Simulation summary

Within DFT (r2SCAN), W on the Si site (WSi) in zinc-blende Ge₀.₅Si₀.₅ (ordered model, neutral, 2 unpaired electrons) is found to have a distance from W to Ge (the 4 nearest Ge) of 2.48 Å and a stretching force constant between W and Ge (the 4 nearest Ge) of 10.0 eV/Å².